{"compound": "TcAgCsBr₆", "space_group": "P312", "method": "r2SCAN+rVV10", "electron density of states mass [m_e]": 9.1, "effective density of conduction states at 300 K [per cm³]": 6.9e+20, "distance to the next conduction band of its spin [eV]": 0.01, "hole mass [m_e]": 26, "hole density of states mass [m_e]": 15, "effective density of valence states at 300 K [per cm³]": 1.5e+21}
{"compound": "V₃AlO₉", "space_group": "C2/c", "method": "DFT (r2SCAN)", "electron density of states mass [m_e]": 5.1, "effective density of conduction states at 300 K [per cm³]": 2.9e+20, "distance to the next conduction band [eV]": 0.04, "hole mass [m_e]": 7.0, "hole density of states mass [m_e]": 10, "effective density of valence states at 300 K [per cm³]": 8e+20}
{"compound": "C₈H₁₂CuN₆O₄", "space_group": "P1̄", "method": "r2SCAN+rVV10", "electron density of states mass [m_e]": 12, "effective density of conduction states at 300 K [per cm³]": 1e+21, "distance to the next conduction band of its spin [eV]": 0.00, "distance to the conduction bottom of the other spin [eV]": 0.89, "hole mass [m_e]": 9.7, "hole density of states mass [m_e]": 6.9}
{"compound": "InIBr", "space_group": "C2", "method": "r2SCAN+rVV10", "electron density of states mass [m_e]": 6.5, "effective density of conduction states at 300 K [per cm³]": 4.2e+20, "distance to the next conduction band [eV]": 0.95, "hole mass [m_e]": 0.62, "hole density of states mass [m_e]": 0.63, "effective density of valence states at 300 K [per cm³]": 1.2e+19}
{"compound": "Pu₂LaCs₃S₆", "space_group": "C2/m", "method": "r2SCAN+rVV10", "electron density of states mass [m_e]": 7.4, "effective density of conduction states at 300 K [per cm³]": 5e+20, "distance to the next conduction band of its spin [eV]": 0.01, "distance to the conduction bottom of the other spin [eV]": 0.52, "hole mass [m_e]": 14, "hole density of states mass [m_e]": 5.8}
{"compound": "WMnBiO₆", "space_group": "Cc", "method": "r2SCAN+U", "electron density of states mass [m_e]": 2.2, "effective density of conduction states at 300 K [per cm³]": 8.2e+19, "distance to the next conduction band of its spin [eV]": 0.14, "distance to the conduction bottom of the other spin [eV]": 0.64, "hole mass [m_e]": 6.2, "hole density of states mass [m_e]": 6.9}
{"compound": "W₄NdNa₅O₁₆", "space_group": "I4₁/a", "method": "DFT (r2SCAN)", "electron density of states mass [m_e]": 5.7, "effective density of conduction states at 300 K [per cm³]": 3.4e+20, "distance to the next conduction band [eV]": 0.00, "hole mass [m_e]": 13, "hole density of states mass [m_e]": 14, "effective density of valence states at 300 K [per cm³]": 1.3e+21}
{"compound": "In₃CuP₂Te₂", "space_group": "P4̄m2", "method": "r2SCAN+rVV10", "electron density of states mass [m_e]": 0.054, "effective density of conduction states at 300 K [per cm³]": 3.1e+17, "distance to the next conduction band [eV]": 0.87, "hole mass [m_e]": 0.45, "hole density of states mass [m_e]": 1.3, "effective density of valence states at 300 K [per cm³]": 3.6e+19}